Q: What does rev-vdW-DF2//r²SCAN+rVV10 give for the reaction [C4H12NSi]* + Mo(MeCp)(CO)2(NO) → [C4H12NSi]Mo(MeCp)(CO)(NO)* + CO (Mo(MeCp)(CO)2(NO) = dicarbonyl(methylcyclopentadienyl)(nitrosyl)molybdenum) at a full inhibitor layer of bis(dimethylamino)dimethylsilane (bound by SiMe2(NMe2)2 + H* → SiC4H12N* + C2H7N; 1.8 per nm²) on amorphous Al2O3 film surface with an areal OH density of 7.2/nm² (1.11 nm² surface unit cell) (remark: not checked against measurements; an unconfirmed saddle; one patch of a glass that a learned potential made; the slab has a lower form)?
A: The transition-state energy relative to the separated reactants is 1.43 eV and the barrier height measured from the adsorbed state is 1.96 eV.

Q: What does rev-vdW-DF2//r²SCAN+rVV10 give for the reaction [C5H7O2]* + HfCp2Cl2 → Cl* + [C5H7O2]Hf(C5H5)2Cl* (HfCp2Cl2 = dichlorobis(cyclopentadienyl)hafnium) at a full inhibitor layer of acetylacetone (enol) (bound by Hacac + OH* → C5H7O2* + H2O; 3.3 per nm²) on amorphous HfO2 film surface with an areal OH density of 6.7/nm² (1.19 nm² surface unit cell) (remark: not checked against measurements; from a constrained structure, not a true saddle; one patch of a glass that a learned potential made)?
A: The transition-state energy relative to the separated reactants is 1.61 eV and the barrier height measured from the adsorbed state is 2.24 eV.

Task: estimate the rev-vdW-DF2//r²SCAN+rVV10 result for the reaction TiCl4 → TiCl3* + Cl* at a full inhibitor layer of aniline (bound by aniline → C6H6N* + ½ H2; 1.9 per nm²) on bare Ru(0001) slab (1.57 nm² surface unit cell) (remark: not checked against measurements).
Answer: transition-state energy relative to the separated reactants -2.21 eV, barrier height measured from the adsorbed state 0.05 eV, change in transition-state energy due to the inhibitor (inhibited − uninhibited, most favorable site on each) 0.56 eV and reaction energy to the adsorbed products, relative to the separated reactants -2.36 eV

Q: What does r²SCAN+rVV10 give for the reaction O-H* + TiBr4 → O-TiBr3* + HBr on amorphous SiO2 film surface with an areal OH density of 4.1/nm² (1.45 nm² surface unit cell) (remark: this method missed its lab check on barriers; a higher saddle may lie on the way; a lower path may exist; one patch of a glass that a learned potential made; the slab has a lower form)?
A: The transition-state energy relative to the separated reactants is -0.23 eV.

Q: What does optB88-vdW//r²SCAN+rVV10 give for the reaction Mo(CO)6 → Mo(CO)5* + CO* at a full inhibitor layer of aniline (bound by aniline → C6H6N* + ½ H2; 2.0 per nm²), less one molecule per cell, on bare W(110) slab (1.48 nm² surface unit cell) (remark: not checked against measurements; from a constrained structure, not a true saddle; other bonds change too)?
A: The transition-state energy relative to the separated reactants is -4.96 eV and the change in transition-state energy due to the inhibitor (inhibited − uninhibited, most favorable site on each) is -0.46 eV.

Task: estimate the ωB97M-V//r²SCAN+rVV10 result for the reaction N-H* + Mo(NtBu)2(NMe2)2 → N-Mo(NtBu)2(NMe2)* + HNMe2 (Mo(NtBu)2(NMe2)2 = bis(tert-butylimido)bis(dimethylamido)molybdenum) at a full inhibitor layer of butanal (bound by butanal → C4H8O*; 0.9 per nm²) on amorphous Si3N4 film surface with NH2 and NH site densities of 4.3 and 4.3 nm⁻², respectively (1.16 nm² surface unit cell) (remark: not checked against measurements; its edge-sharing tetrahedra may be unusually reactive; one patch of a glass that a learned potential made; the slab has a lower form).
Answer: transition-state energy relative to the separated reactants -0.37 eV, change in transition-state energy due to the inhibitor (inhibited − uninhibited, most favorable site on each) 0.05 eV, reaction energy to the adsorbed products, relative to the separated reactants -1.34 eV and reaction energy from the separated reactants to the separated products -0.87 eV

Q: What does optB88-vdW//r²SCAN+rVV10 give for the reaction Ru(tmm)(CO)3 → Ru(tmm)(CO)2* + CO* (Ru(tmm)(CO)3 = tricarbonyl(trimethylenemethane)ruthenium) at a full inhibitor layer of acetylacetone (enol) (bound by Hacac → C5H7O2* + ½ H2; 3.4 per nm²) on clean TiN(100) surface (1.78 nm² surface unit cell) (remark: not checked against measurements; from a constrained structure, not a true saddle)?
A: The transition-state energy relative to the separated reactants is 2.80 eV and the change in transition-state energy due to the inhibitor (inhibited − uninhibited, most favorable site on each) is 3.38 eV.

Q: What does r²SCAN+rVV10 give for the reaction O-H* + MoO2Cl2 → O-MoO2Cl* + HCl at a full inhibitor layer of (dimethylamino)trimethylsilane (bound by SiMe3(NMe2) + H* → SiC3H9* + C2H7N; 3.4 per nm²), less one molecule per cell, on amorphous TiO2 with 4.1 OH per nm² (1.46 nm² cell) (remark: not checked against measurements; one patch of a glass that a learned potential made)?
A: The transition-state energy relative to the separated reactants is -0.31 eV, the barrier height measured from the adsorbed state is 0.53 eV, the change in transition-state energy due to the inhibitor (inhibited − uninhibited, most favorable site on each) is 0.56 eV, the reaction energy to the adsorbed products, relative to the separated reactants is -0.65 eV and the reaction energy from the separated reactants to the separated products is -0.44 eV.